r2SCAN+rVV10 gives ZrSnSe4 (space group P-3m1) a shear elastic modulus of 21 GPa and an E of 53 GPa.
DFT (r2SCAN) predicts that monoclinic Y₄BeI₅ (space group C2/m) has a shear elastic modulus of 17 GPa and an E of 42 GPa.
DFT (r2SCAN) predicts that orthorhombic RuIr₂ (space group Immm) has a shear elastic modulus of 248 GPa and an E of 607 GPa.
r2SCAN+rVV10 gives cubic La₃SbO (space group Pm3̄m) a shear elastic modulus of 31 GPa and an E of 83 GPa.